According to MACE-MPA-0 (machine-learned potential), the (100) surface of Mo2RhNi in I4/mmm (5.6 Å film) has a surface formation energy of 2.52 J m⁻².

At the PBEsol level, the (100) surface of InGa4Al in C2/m (13.5 Å film) shows a WF of 4.03 eV.

According to PBEsol, tetragonal CsNa2TaS4 in I-42m, No. 121 has an elastic stiffness c44 of 6.01 GPa, a polycrystalline Poisson's ratio ν (Hill average) of 0.337, a polycrystalline longitudinal sound velocity of 3.072 km/s, a v_t (polycrystal) of 1.523 km/s and a Debye temperature derived from elastic moduli of 166.2 K.

At the r2SCAN+SOC level, a (110)-oriented cubic double perovskite Ba2YMoO6 surface (film thickness 11.8 Å) shows a WF of 3.03 eV.

At the HISS level, cubic ZnPb3Se4 in Pm-3m, No. 221 shows a G_VRH of 31.13 GPa, a Hill-averaged Young's modulus of 78.88 GPa, a polycrystalline Poisson's ratio ν (Hill average) of 0.267, a polycrystalline longitudinal sound velocity of 3.556 km/s, a v_t (polycrystal) of 2.005 km/s and a Debye temperature derived from elastic moduli of 221.7 K.

According to PBEsol, orthorhombic Mg5STe4 in Imm2, No. 44 has a m_e* of 0.20 m_e.

At the r²SCAN level, Zr2MoSi6 in C222 shows a volume per atom of 15.4 Å^3/atom.

According to PBEsol, hexagonal Ti3Nb3Ge2Si in P-62m, No. 189 (remark: without LO-TO splitting) has a highest Γ-point phonon frequency of 487 cm^-1.

According to AM05, a (11-20)-oriented hexagonal Ti2VC surface in P6_3/mmc, No. 194 (film thickness 4.4 Å) (remark: doubtful: it includes the strain energy of another functional's geometry) has a surface formation energy of 2.54 J m⁻².

At the HSE06 level, the (10-10) surface of Rb2LiTiCl6 in P-3m1 (6.0 Å film) shows a surface formation energy of 0.10 J m⁻².

According to PBEsol, the (010) surface of Tl4SSe in C2/m (6.5 Å film) has an E_vac − E_VBM of 4.06 eV.

At the MS1 level, a (100)-oriented tetragonal HfCrN surface in P4/nmm, No. 129 (film thickness 9.3 Å) (remark: doubtful: it includes the strain energy of another functional's geometry) shows a surface formation energy of 2.69 J m⁻².

According to rev-vdW-DF2, a neutral missing Nb atom (V_Nb) in hexagonal NbPtGe in P-6m2, No. 187 (36-site supercell) has an electronic density of states near the Fermi level (within about 0.4 eV) of 0.584 states/eV per atom.

According to r²SCAN, a (110)-oriented tetragonal Co5GeSi4 surface in P4/m, No. 83 (film thickness 4.5 Å) has an electronic density of states near the Fermi level (within about 0.2 eV) of 0.829 states/eV per atom.

At the r²SCAN level, a (010)-oriented orthorhombic Hf2WTiO8 surface in Cmm2, No. 35 (film thickness 10.1 Å) shows a theoretical E_g of 0.00 eV.

At the LDA level, a (100)-oriented film of MgHfBi (approximately 11 Å in thickness, {110}-oriented in the parent tetragonal frame, mercury in place of the outermost magnesium) shows a theoretical E_g of 0.00 eV.